[optB88-vdW] Li₂LuBiTe₄ (lithium lutetium bismuth telluride) (space group P2/m, #10): hole effective mass (harmonic mean over directions) = 0.281 mₑ
[PBEsol] BaPb₃O₄ (barium lead oxide) (space group I4mm, #107) (remark: doubtful: it relaxed to a cell whose proportions differ from the given one's by over 8%): hole effective mass (harmonic mean over directions) = 2.233 mₑ, c11 = 115.8 GPa, c12 = 6.15 GPa, c13 = 20.98 GPa, c33 = 15.31 GPa
[mTASK] SrAl₂S₄ (strontium aluminum sulfide) (space group I422, #97): hole effective mass (harmonic mean over directions) = 1.508 mₑ
[MS0] Cd₆TiO₈ (cadmium titanium oxide) (space group Fm3̄m, #225): hole effective mass (harmonic mean over directions) = 0.880 mₑ
[PBEsol] BaPbF₄ (barium lead fluoride) (space group P4/mmm, #123): hole effective mass (harmonic mean over directions) = 2.723 mₑ, G_VRH = 24.50 GPa, Young's modulus (Voigt–Reuss–Hill average) = 65.68 GPa, ν_H = 0.341, longitudinal sound speed in the polycrystalline material = 3.975 km/s
[HSE06] Sr2Mg3O5 (space group Immm) (remark: doubtful): hole effective mass (harmonic mean over directions) = 0.873 mₑ
[r2SCAN] K-Mg-Bi compound KMg₄Bi₃ (space group P4/mmm, #123): hole effective mass (harmonic mean over directions) = 0.383 mₑ
[PBEsol] Pt2SnSiS2 (space group P21): hole effective mass (harmonic mean over directions) = 0.360 mₑ, G_VRH = 72.61 GPa, Young's modulus (Voigt–Reuss–Hill average) = 186.8 GPa, highest zone-center phonon frequency of the computed cell = 377.7 cm⁻¹, mixing energy relative to PtSiS and PtSnS in the Pca21 structure = 44.73 meV per atom, ν_H = 0.286
[PBEsol] Cu2B2Te3S (space group C2): hole effective mass (harmonic mean over directions) = 0.214 mₑ
[LDA] Hf₃SSe₅ (space group R3, #146): hole effective mass (harmonic mean over directions) = 0.294 mₑ
[PBEsol] LaAlGa₂O₆ (lanthanum aluminum gallium oxide) (space group R3̄, #148): hole effective mass (harmonic mean over directions) = 1.653 mₑ, G_VRH = 68.93 GPa, Young's modulus (Voigt–Reuss–Hill average) = 179.6 GPa, c11 = 292.8 GPa, c12 = 102.0 GPa
[r2SCAN] Na2Pb2S3 (space group C2/m) (remark: doubtful): hole effective mass (harmonic mean over directions) = 0.467 mₑ